Computed values

Ba2GeSi2 (C2/m) by r²SCAN → mean Bader charge on barium atoms 1.18 e, mean Bader charge on germanium atoms -0.80 e, mean Bader charge on silicon atoms -0.78 e